Calculated properties

Calculations on the aqueous cleavage of the Si-C bond of Si(OH)3-CH2OH (a cluster model of a low-k film, as made or after a plasma) by water (3 further explicit waters, in pure water, associative path) with r2SCAN-D4/SMD//B3LYP-D4 (remark: this method missed its lab check) yield a ΔG‡ at 25 °C (maximum rise in G from the reactants or any prior minimum) of 159.7 kJ mol⁻¹ and a log10 of the reaction rate per bond in 1/s from the Eyring equation for pure water at 25 °C of -15.2.

Calculations on isolated Cu_ad on Ru(0001) with a 1/4 ML C adlayer with transition-state theory on r2SCAN+rVV10 (remark: not checked against measurements; the added element's arrangement is assumed) yield a surface-diffusion hop rate per path, lowest-barrier direction, 25 °C of 6.4e+07 s⁻¹, a surface-diffusion hop rate per path, lowest-barrier direction, 100 °C of 5.5e+08 s⁻¹, a surface-diffusion hop rate per path, lowest-barrier direction, 250 °C of 6.3e+09 s⁻¹ and a surface-diffusion hop rate per path, lowest-barrier direction, 400 °C of 2.5e+10 s⁻¹.

Calculations on Cu_Zr in baddeleyite (zirconium dioxide) (charge 0, spin 1/2, about C1 symmetry, nucleus: O with 2 Zr at 2.08 to 2.11 Å and 1 O at 2.38 Å, with the most spin) with r2SCAN on HSE06 geometries (remark: in a test radical the isotropic part was over 25% off the all-electron value) yield an isotropic part of the ¹⁷O hyperfine tensor of -87.7 MHz and an axial component of the ¹⁷O hyperfine tensor, (A∥ − A_iso)/2 of -113 MHz.

With rev-vdW-DF2//r2SCAN+rVV10, we obtain for CF2 adsorbed on Ge(100)-(2×1) with one OH and one H per dimer, all OH on the same side of the row (coverage 0.78 per nm², intact) (remark: not checked against measurements; at best metastable, as a reacted form is lower in r2SCAN+rVV10) an E_slab+ads − E_slab − E_ads,free of -0.40 eV.

Calculations on B_Si–P_Si in low quartz (silicon dioxide) (charge 0, C1 symmetry, atom: the defect's P, with 4 O as neighbours) with r²SCAN yield an on-site force constant along the stiffest axis (all other atoms fixed) of 90.0 eV/Å², a self-force constant along the middle principal axis with the rest of the lattice frozen of 52.8 eV/Å² and an on-site force constant along the softest direction (all other atoms fixed) of 52.0 eV/Å².

With optB88-vdW//r2SCAN+rVV10, we obtain for the reaction O-[C5H13O2Si]* + Hf(NMe2)4 → O-Hf(NMe2)3* + [C5H13O2Si]NMe2 (Hf(NMe2)4 = tetrakis(dimethylamido)hafnium) at a full inhibitor layer of trimethoxy(propyl)silane (bound by Si(nPr)(OMe)3 + H* → SiC5H13O2* + CH4O; 2.0 per nm²) on amorphous TiO2 with 4.1 OH per nm² (1.46 nm² cell) (remark: not checked against measurements; from a constrained structure, not a true saddle; one patch of a glass that a learned potential made) a transition-state energy relative to the separated reactants of -0.29 eV and a ΔE‡ (from the adsorbed state) of 0.94 eV.

With RPBE//r2SCAN+rVV10, we obtain for the reaction Cl(g) → Cl(surface) on Cl-covered Mo(100) at a coverage of 2.5 Cl atoms/nm², starting from the clean surface (0.79 nm² cell) (remark: r2SCAN+rVV10 missed its lab check; r2SCAN+rVV10's magnetism here may be an artefact) a coverage-averaged reaction energy, 0 → this coverage of -4.16 eV.

Calculations on a Si atom (bonded to 4 Si at 2.32 to 2.40 Å; 1.2 Å into the Si from the interface) in a stack of SiO2 on Si(001) (model 2) with PBEsol ΔSCF on HSE06 geometries (remark: atoms' shifts narrowly missed their lab check; one small model of the interface; the frozen core made Si's shifts 12% too large in test molecules) yield a Si 2p binding energy shift relative to the average inside the Si layer of -0.09 eV, an initial-state shift ΔEB of the Si 2p level relative to its mean in the interior of the silicon of -0.23 eV and a final-state screening component of the Si 2p XPS shift from the mean line in the bulk-like region of the Si of 0.14 eV.

With GGA-PBEsol, we obtain for silicon carbide (P63mc) (4H polytype, in uniaxial strain normal to (11-20), lateral lattice held) a true tensile stress at 1.2% strain of 5.76 GPa, a true tensile stress at 3% strain of 13.7 GPa, a true tensile stress at 6% strain of 25.2 GPa, a true tensile stress at 9% strain of 34.6 GPa, a true tensile stress at 12% strain of 42.1 GPa and a true tensile stress at 15% strain of 47.9 GPa.

With HSE06 on r2SCAN geometries, we obtain for a Zn atom (bonded to 4 O; 3.13 Å from the defect) at an O vacancy holding two H (charge +2; as one H on metal and a hydroxyl; the missing O was bonded to 2 Ga and 1 Zn; nearest metals Ga at 1.8 Å, Ga at 1.9 Å, Zn at 2.1 Å, Ga at 2.5 Å and Ga at 3.7 Å) in amorphous In-Ga-Zn oxide (In:Ga:Zn = 2:1:1) (remark: such values missed their lab check; a learned potential made the glass) a ⁶⁷Zn C_Q of -29.7 MHz.

With r2SCAN+rVV10//rev-vdW-DF2, we obtain for the surface reaction NH3(ads) + O(ads) → NH2(ads) + OH(ads) on Si-terminated IrSi(011) (lattice parameters b < a < c) (remark: not checked against measurements) a reaction energy for separately adsorbed reactants and products of -1.16 eV.

Calculations on Ta-doped SnO2 (P42/mnm, 6.25% of Sn sites substituted, 1.7×10²¹ cm⁻³) (periodic array of neutral dopants, at the undoped r2SCAN lattice, no spin-orbit coupling) with TASK on r2SCAN geometries (remark: not checked against measurements; dopant states pin the Fermi level, so the carrier count is an estimate) yield a mean energy of the third-lowest Ta d level in the conduction band (above the valence band edge) of 5.22 eV, a bottom of the third-lowest Ta d level in the conduction band (above the valence band edge) of 4.80 eV, a top of the third-lowest Ta d level in the conduction band (above the valence band edge) of 5.51 eV, a filling of the third-lowest Ta d level in the conduction band of 0.0 % and a share on Ta of the third-lowest Ta d level in the conduction band of 66 %.

Calculations on a single B_Si defect in the first atomic layer of Co/Si-terminated CoSi(100) with r2SCAN+rVV10 on rescaled rev-vdW-DF2 geometries (remark: the same calculation in rev-vdW-DF2 missed its lab check on pure metals; the slab may have a lower magnetic state; the clean slab may be magnetic) yield an E_subst for B replacing Si, with μ(B) = E(BH3, gas) − (3/2)E(H2, gas) and μ(Si) = E(solid Si) per atom of 0.37 eV.

With r2SCAN+rVV10, we obtain for a C atom (bonded to 3 H and C; one of 2 alike) of intact adsorbed iPrOH on bare Cu(111) slab (coverage 1.14 per nm²) a length of the shortest carbon–hydrogen bond of 1.09 Å, a maximum C–H bond length of 1.10 Å, a bond length d(C-C) of 1.51 Å and a Δz above the uppermost heavy atom of the adsorbate-free surface of 3.4 Å.

With GGA-PBEsol, we obtain for platinum replacing iridium at the pure edge (1/2)⟨110⟩ dislocation in iridium (Fm-3m) (Burgers vector 1/2⟨110⟩, line along ⟨112⟩, glide plane (111), one defect per 9.4 Å of line) a dNN(Pt) in the bulk of 2.73 Å and a Lowdin charge of Pt, bulk of 0.30 e.

Calculations on a C atom (in C5H7O2; bonded to 3 H and C; one of 2 alike) of reacted acetylacetone (enol) (split into C5H7O2 (on Hf) and H (on N)) on aminated m-HfO2(001) with 3.8 bridging NH2/nm² and 3.8 bridging OH/nm² (coverage 0.95 per nm²) with r2SCAN ΔSCF on r2SCAN+rVV10 geometries (remark: not checked against measurements; the surface is metastable, as it has a lower form; other products may be lower) yield a C 1s binding energy shift relative to C bonded to 3 H and C in gas-phase Hacac (1.50 Å from its heavy neighbor) of -0.85 eV, an initial-state part of the C 1s shift (relative to C bonded to 3 H and C in gaseous Hacac, 1.50 Å from its heavy neighbour) of 0.40 eV and a final-state (screening) part of the C 1s shift (relative to C bonded to 3 H and C in gaseous Hacac, 1.50 Å from its heavy neighbour) of -1.25 eV.